DFT results

formula  space group  case  functional  remark  result
KICl2  R-3m  neutral H interstitial, 28-atom cell  r2SCAN+rVV10  -  net spin magnetisation per cell 1 μB; maximum local spin moment 0.326 μB
ZnNaRbS₂  C2/c, monoclinic  Ag_{Zn}, site fraction 1/6  PBEsol  -  net spin magnetisation per cell 0.999 μB; maximum local spin moment 0.195 μB
CoYF₅  C2/c, monoclinic  O_{F} (2-fold site), site fraction 1/20  PBEsol  -  net spin magnetisation per cell 13 μB; maximum local spin moment 2.696 μB
ScOCl  -  Te_{Cl} in a sheet, site fraction 1/8  rSCAN  -  net spin magnetisation per cell 1 μB; maximum local spin moment 0.465 μB
Mg₂SiO₄  Cmc2₁, orthorhombic  Au_{Si}, site fraction 1/10  LDA  -  net spin magnetisation per cell 1.001 μB; maximum local spin moment 0.393 μB
Hg₈STe₇  Fmm2, orthorhombic  vanadium on the mercury site (site 2 of 4), site fraction 1/16  r2SCAN+rVV10  doubtful: the moment doesn't fit the electron count, so bands are partly filled on this k-mesh  net spin magnetisation per cell 2.833 μB; maximum local spin moment 2.525 μB
TlBr₂I  P6₃/mmc, hexagonal  S_{I}, site fraction 1/8  HSE06+SOC  -  net spin magnetisation per cell 1 μB; maximum local spin moment 0.489 μB; maximum absolute site-resolved orbital moment m_orb 0.436 μB
CsH₆AsC₂Se₂  C2/c, monoclinic  neutral V_{As}, periodic cell with 48 atoms  r2SCAN+rVV10  -  net spin magnetisation per cell 1 μB; maximum local spin moment 0.200 μB
Fe6Co4PdNi  P2/m  neutral Pd-on-Co antisite (site 1 of 2), 24-atom cell  HSE06  -  net spin magnetisation per cell 53.81 μB; maximum local spin moment 3.359 μB
MnMgRb₂F₆  P4/mmm, tetragonal  Ca_{Mg}, site fraction 1/4  optB88-vdW  not the ground state  net spin magnetisation per cell 20 μB; maximum local spin moment 4.598 μB
Cd₃AsI₃  Pm, monoclinic  Ge_{As}, site fraction 1/4  r2SCAN+rVV10  -  net spin magnetisation per cell 1 μB; maximum local spin moment 0.220 μB
ZnLiRbSe₂  I4̄m2, tetragonal  Sb_{Se}, site fraction 1/18  r2SCAN+D4  -  net spin magnetisation per cell 1 μB; maximum local spin moment 0.342 μB
Co₄ZrMg  F4̄3m, cubic  Al_{Mg}, site fraction 1/4  r2SCAN  doubtful  net spin magnetisation per cell 21.65 μB
Hg2STe  I-42d  neutral Te-on-Hg antisite, 32-atom cell  PBEsol  doubtful: the moment doesn't fit the electron count, so bands are partly filled on this k-mesh  net spin magnetisation per cell 0.656 μB; maximum local spin moment 0.172 μB
PbTiSr₂O₆  P2₁/c, monoclinic  N_{O} (site 2 of 3), site fraction 1/24  AK13  -  net spin magnetisation per cell 1 μB; maximum local spin moment 0.608 μB
TlNiGaF6  P312  neutral Li interstitial, 27-atom cell  r2SCAN  -  net spin magnetisation per cell 5 μB; maximum local spin moment 1.508 μB
HgLi₂Br₄  P4̄2m, tetragonal  Sb_{Hg}, site fraction 1/4  r2SCAN+D3(BJ)-ATM  -  net spin magnetisation per cell 1 μB; maximum local spin moment 0.440 μB
CoC₁₄N₂H₁₈O₅  Pm, monoclinic  Cl_{O} (site 1 of 5), site fraction 1/5  rVV10  -  net spin magnetisation per cell 2 μB; maximum local spin moment 2.288 μB
SrSnO3  Imma  C substituting for O (3-fold site), 1 in 18  PBEsol  -  net spin magnetisation per cell 2 μB; maximum local spin moment 1.168 μB
wolframite-type VInO₄  -  W_{V}, site fraction 1/4  PBEsol+SOC  -  net spin magnetisation per cell 0.996 μB; maximum local spin moment 0.365 μB; maximum absolute site-resolved orbital moment m_orb 0.009 μB
AlSc₄Y₂N₇  R3̄m, rhombohedral  neutral V_{Y}, periodic cell with 42 atoms  AM05  doubtful  net spin magnetisation per cell 0.002 μB; maximum local spin moment 0.001 μB
Ga₃Fe  P4₂/mnm, tetragonal  Br_{Ga} (3-fold site), site fraction 1/24  vdW-DF-cx  doubtful: the moment doesn't fit the electron count, so bands are partly filled on this k-mesh  net spin magnetisation per cell 1.133 μB; maximum local spin moment 0.543 μB
CuSr₂P₂O₈  C2/m, monoclinic  neutral Oᵢ, periodic cell with 26 atoms  r2SCAN+D3(BJ)  not the ground state  net spin magnetisation per cell 2 μB; maximum local spin moment 0.708 μB
Zr₂HfS₄Se₂  P3m1, trigonal  Lu_{Hf}, site fraction 1/4  LDA  doubtful  net spin magnetisation per cell 0.000 μB; maximum local spin moment 0.000 μB
BaLiSb  P6₃/mmc, hexagonal  Zn_{Li}, site fraction 1/8  rSCAN  doubtful: the moment doesn't fit the electron count, so bands are partly filled on this k-mesh  net spin magnetisation per cell 0.751 μB; maximum local spin moment 0.061 μB
Al₂In₃P₅  Cm, monoclinic  Pb_{Al} (site 1 of 2), site fraction 1/6  TASK  doubtful  net spin magnetisation per cell 0.125 μB; maximum local spin moment 0.014 μB
TiZrHf₂Se₈  C2/m, monoclinic  vanadium on the hafnium site, site fraction 1/8  r2SCAN+D3(BJ)  doubtful: the moment doesn't fit the electron count, so bands are partly filled on this k-mesh  net spin magnetisation per cell 1.75 μB; maximum local spin moment 1.720 μB
Fe₂CaBa₃O₉  P3̄m1, trigonal  Ga_{Fe}, site fraction 1/6  PBEsol  -  net spin magnetisation per cell 1 μB; maximum local spin moment 2.147 μB
tetragonal TiSrO₃  -  Li_{Ti}, site fraction 1/8  r2SCAN  doubtful: the moment doesn't fit the electron count, so bands are partly filled on this k-mesh  net spin magnetisation per cell 2.814 μB; maximum local spin moment 0.283 μB
TlCu2BiCl6  R-3  Pb substituting for Bi, 1 in 4  TASK  -  net spin magnetisation per cell 1 μB; maximum local spin moment 0.120 μB
MgV2HfO6  R3  neutral O vacancy (site 1 of 2), 40-atom cell  PBEsol  -  net spin magnetisation per cell 16 μB; maximum local spin moment 1.629 μB
Ga₂In₂S₃Te  P3m1, trigonal  neutral Ga_{Te}, periodic cell with 32 atoms  r2SCAN+D4  doubtful: the moment doesn't fit the electron count, so bands are partly filled on this k-mesh  net spin magnetisation per cell 0.778 μB; maximum local spin moment 0.118 μB